First-principles data

YRhIr₂B₂ (Cmmm), Mössbauer hyperfine parameters of 193Ir; r2SCAN; quadrupole splitting (QS) at the Ir site 3.04 mm/s; electric field gradient Vzz at Ir 18.4 ×10²¹ V/m²; η of the EFG at Ir 0.66
La₃Ir₂PtZn₃ (P6̄2m), Mössbauer hyperfine parameters of 193Ir; r2SCAN; quadrupole splitting (QS) at the Ir site 3.07 mm/s; electric field gradient Vzz at Ir 19.9 ×10²¹ V/m²; η of the EFG at Ir 0.00
Zr2CuAuGa2 (P3m1), 197Au Mössbauer spectrum; r2SCAN; quadrupole splitting (QS) at the Au site 0.40 mm/s; electric field gradient Vzz at Au 3.78 ×10²¹ V/m²; η of the EFG at Au 0.00
ZrRh₂Ir (P4/mmm), Mössbauer hyperfine parameters of 193Ir; r2SCAN; quadrupole splitting (QS) at the Ir site -1.49 mm/s; electric field gradient Vzz at Ir -9.67 ×10²¹ V/m²; η of the EFG at Ir 0.00
Ca₂MgAu₆ (P3̄m1), Mössbauer hyperfine parameters of 197Au; r2SCAN; quadrupole splitting (QS) at the Au site -1.46 mm/s; electric field gradient Vzz at Au -13.7 ×10²¹ V/m²; η of the EFG at Au 0.15
SrIrIO₆ (P312), Mössbauer hyperfine parameters of 193Ir; r2SCAN; quadrupole splitting (QS) at the Ir site 0.48 mm/s; electric field gradient Vzz at Ir 3.09 ×10²¹ V/m²; η of the EFG at Ir 0.00
MoFeIr₂ (I4/mmm), Mössbauer hyperfine parameters of 193Ir; r2SCAN; quadrupole splitting (QS) at the Ir site 0.69 mm/s; electric field gradient Vzz at Ir 4.47 ×10²¹ V/m²; η of the EFG at Ir 0.00
La₂AuGa₄Al₃ (P4̄m2), Mössbauer hyperfine parameters of 197Au; r2SCAN; quadrupole splitting (QS) at the Au site -1.31 mm/s; electric field gradient Vzz at Au -12.4 ×10²¹ V/m²; η of the EFG at Au 0.00
Y₂IrPd (P4/mmm), Mössbauer hyperfine parameters of 193Ir; r2SCAN; quadrupole splitting (QS) at the Ir site 0.74 mm/s; electric field gradient Vzz at Ir 4.79 ×10²¹ V/m²; η of the EFG at Ir 0.00
Ca₂AuGa₃Al₄ (P4̄m2), Mössbauer hyperfine parameters of 197Au; r2SCAN; quadrupole splitting (QS) at the Au site -1.98 mm/s; electric field gradient Vzz at Au -18.6 ×10²¹ V/m²; η of the EFG at Au 0.00
TiTaFe₂Ir₂Al₂ (P4̄m2), Mössbauer hyperfine parameters of 193Ir; r2SCAN; quadrupole splitting (QS) at the Ir site 0.28 mm/s; electric field gradient Vzz at Ir 1.63 ×10²¹ V/m²; η of the EFG at Ir 0.82
Cu6Au (R-3m), 197Au Mössbauer spectrum; r2SCAN; quadrupole splitting (QS) at the Au site -0.37 mm/s; electric field gradient Vzz at Au -3.47 ×10²¹ V/m²; η of the EFG at Au 0.00
Ba₂Ir₂Sn₂B (C2/m), Mössbauer hyperfine parameters of 193Ir; r2SCAN; quadrupole splitting (QS) at the Ir site 0.72 mm/s; electric field gradient Vzz at Ir 4.63 ×10²¹ V/m²; η of the EFG at Ir 0.23
Cs₂Rb₃IrO₆ (C2/m), Mössbauer hyperfine parameters of 193Ir; r2SCAN; quadrupole splitting (QS) at the Ir site -2.49 mm/s; electric field gradient Vzz at Ir -16.0 ×10²¹ V/m²; η of the EFG at Ir 0.22
ScIrGa₄Al (P4/mmm), Mössbauer hyperfine parameters of 193Ir; r2SCAN; quadrupole splitting (QS) at the Ir site 0.84 mm/s; electric field gradient Vzz at Ir 5.47 ×10²¹ V/m²; η of the EFG at Ir 0.00
IrZn₂ (I4/mmm), Mössbauer hyperfine parameters of 193Ir; r2SCAN; quadrupole splitting (QS) at the Ir site 0.52 mm/s; electric field gradient Vzz at Ir 3.36 ×10²¹ V/m²; η of the EFG at Ir 0.00